DFT results

GGA-PBE run on InOH (space group No. 70), keeping the InOF lattice finished: mean nearest-neighbour distance = 2.111 angstrom, average H-site bond length (2 nearest neighbors) = 2.073 angstrom
PBE+D3(BJ) run on ordered In₀.₅Al₀.₅Sb (space group No. 115), uniaxial strain ∥ [100]: +1% finished: hole eff. mass (directional harmonic avg.) = 0.079 m_e, strain energy per atom = 0.670 meV atom⁻¹, uniaxial tensile stress (negative in compression) = 0.658 GPa
r²SCAN run on GeF2 (space group P212121) finished: calculated bandgap energy = 4.46 eV
HSE03 run on HfGeSi₂O₈ (space group No. 71), keeping the HfSnSi₂O₈ lattice finished: calculated bandgap energy = 3.47 eV
PET-OMAD-S (machine-learned potential) run on CuInRb₂Cl₆ (space group No. 225), under biaxial strain of +2.4% in the (001) plane finished: mean atomic volume = 25.5 A^3/atom
GGA-PBEsol run on NbWO₄ (space group No. 65), uniaxial strain ∥ [010]: -1% finished: DOS within ~0.2 eV of EF = 0.475 states/eV per atom, strain energy per atom = 1.989 meV atom⁻¹, uniaxial tensile stress (negative in compression) = -5.407 GPa
GGA-PBEsol run on AlScP₂ (space group No. 160) finished: calculated lowest direct band-gap energy E_dir = 1.781 eV
PET-OMat-S (machine-learned potential) run on cubic perovskite PbRbBr₃, P = 2 GPa finished: mean atomic volume = 39.2 A^3/atom
GGA-PBEsol run on InGa4P3As2 (space group R3m) finished: lattice constant a = 3.968 angstrom, length of lattice vector c = 48.71 angstrom, density = 4.774 g/cm³, mean nearest-neighbour distance = 2.389 angstrom
GGA-PBE run on NbTi₂N₃ (space group No. 71), uniaxial strain ∥ [100]: +1.5% finished: longest Ti bond length in the first coordination shell = 2.157 angstrom, mean ε_trans = -0.419 %
PET-MAD-S 1.6+D3(BJ) (machine-learned potential) run on beta-Ge₃N₄, starting from the P63 structure finished: E_f = -0.24 eV atom⁻¹; vs experimental value: Ge3N4 (phase not stated): formation enthalpy -68.2 kJ/mol (298 K)
GGA-PBE run on Ti₃C₂Ge (space group No. 194), P = 3 GPa finished: DOS within ~0.4 eV of EF = 0.308 states/eV per atom
DFT-LDA run on ordered MoS₀.₂₅Te₁.₇₅ (space group No. 6) finished: conduction-band effective mass = 0.61 m_e
DFT-LDA run on ordered Ge₀.₅Si₀.₅O₂ (space group No. 186) (remark: doubtful) finished: hole eff. mass (directional harmonic avg.) = 1.805 m_e
GGA-PBE run on IrNiRuTi (space group No. 99), keeping the TiRuNiAl lattice finished: DOS within ~0.2 eV of EF = 0.843 states/eV per atom, average Fermi velocity = 2.666 10⁵ m/s
GGA-PBE run on PbCaTe₂ (space group No. 123), under biaxial strain of +2.4% in the (001) plane (remark: doubtful) finished: relative permittivity εr (electronic contribution, averaged over directions) = 14.93